First-principles data

Ni4MgLa2Ge3 (P-4m2, No. 115) was studied in r²SCAN, where its minimum nickel–germanium bond distance d_min equals 2.39 Å, its minimum magnesium–nickel bond distance d_min equals 2.50 Å and its minimum lanthanum–nickel bond distance d_min equals 3.18 Å.